Computed values

Si2CN4 in Aea2, Mo on Si's site
functional: r2SCAN meta-GGA
remark: this charge state isn't settled
QTAIM charge of the Mo atom with the defect in the -2 charge state: 1.67 e